{"compound": "AuSnAs", "space_group": "R3m", "method": "PBEsol+D3", "energy of formation [eV per atom]": 0.1}
{"compound": "HfIn5", "space_group": "Cmmm", "method": "vdW-DF3-opt2", "energy of formation [eV per atom]": 0.0}
{"compound": "V2Ir3Sn", "space_group": "P4/mmm", "method": "RPA@r2SCAN", "energy of formation [eV per atom]": -0.4}
{"compound": "Hf2TiN3", "space_group": "I4/mmm", "method": "SevenNet-l3i5 (machine-learned potential)", "energy of formation [eV per atom]": -1.8}
{"compound": "CuS", "space_group": "F-43m", "method": "MACE-MPA-0 (machine-learned potential)", "energy of formation [eV per atom]": -0.2, "experiment": "CuS (covellite, P63/mmc): formation enthalpy = -53.1 kJ/mol (298.15 K)"}
{"compound": "Sc2Co5IrB4", "space_group": "Cmmm", "method": "PBEsol", "energy of formation [eV per atom]": -0.6}
{"compound": "Au2GeSe3", "space_group": "Cc", "method": "PBEsol", "energy of formation [eV per atom]": -0.1}
{"compound": "Mg6Ir2Cu", "space_group": "P-3m1", "method": "PBEsol", "energy of formation [eV per atom]": -0.2}
{"compound": "Ti3Ru3IrRh2Al3", "space_group": "Imm2", "method": "optB88-vdW", "remark": "doubtful: it includes the strain energy of another functional's geometry", "energy of formation [eV per atom]": -1.0}
{"compound": "Na2CdGeSe4", "space_group": "I-4", "method": "r2SCAN+D3(BJ)-ATM", "remark": "doubtful: it includes the strain energy of another functional's geometry", "energy of formation [eV per atom]": -0.8}
{"compound": "NaClF", "space_group": "I4/mmm", "method": "PET-MAD-S 1.6 (machine-learned potential)", "energy of formation [eV per atom]": -1.9}
{"compound": "NaKHgTe", "space_group": "F-43m", "method": "PBEsol", "energy of formation [eV per atom]": -0.7}
{"compound": "Zr4SeS3", "space_group": "I4mm", "method": "vdW-DF3-opt1", "energy of formation [eV per atom]": -1.6}
{"compound": "AuAgTe4", "space_group": "P2/c", "method": "HSE06", "remark": "doubtful: it includes the strain energy of another functional's geometry", "energy of formation [eV per atom]": -0.1}
{"compound": "CuCdAlSe3", "space_group": "Cm", "method": "r2SCAN+D3(BJ)-ATM", "energy of formation [eV per atom]": -0.7}
{"compound": "CuPt3", "space_group": "Pmmm", "method": "r2SCAN", "energy of formation [eV per atom]": -0.1}